First-principles data

bond-breaking step that turns adsorbed SiFI into adsorbed SiF plus iodine adatom on Co/Si-terminated CoSi$_2$(110) by rev-vdW-DF2 -> breaking Si-I bond distance at the TS 2.79 Å, modulus of the imaginary harmonic frequency of the transition structure on a rigid slab 21 1/cm, net Bader charge on the adsorbate in the activated complex -0.19 e, zero-point energy correction to the forward activation energy -0.02 eV
the reaction SiI3CH3* → SiI2CH3* + I* on Si/Ti-terminated C54-TiSi2(131) (axes a < b < c) by rev-vdW-DF2 (remark: it probably has a faster way to split; further bonds break past the saddle) -> breaking Si-I bond distance at the TS 3.17 Å, modulus of the imaginary harmonic frequency of the transition structure on a rigid slab 34 1/cm, net Bader charge on the adsorbate in the activated complex -1.01 e, zero-point energy correction to the forward activation energy 0.00 eV
surface reaction SiI$_2$N(CH$_3$)$_2$(ads) → SiIN(CH$_3$)$_2$(ads) + I(ads) on ScSi(010) with mixed Sc/Si termination (c < a < b) by rev-vdW-DF2 (remark: the saddle is mainly another motion than the bond's breaking; a reactant or product has no intact minimum) -> breaking Si-I bond distance at the TS 2.70 Å, modulus of the imaginary harmonic frequency of the transition structure on a rigid slab 25 1/cm, net Bader charge on the adsorbate in the activated complex -1.08 e, zero-point energy correction to the forward activation energy 0.00 eV
SiICH₃* → SiCH₃* + I* on the Mo/Si-terminated (110) surface of tetragonal MoSi₂ by rev-vdW-DF2 (remark: the saddle has no imaginary mode on a rigid slab) -> breaking Si-I bond distance at the TS 2.96 Å, net Bader charge on the adsorbate in the activated complex -0.25 e, zero-point energy correction to the forward activation energy -0.01 eV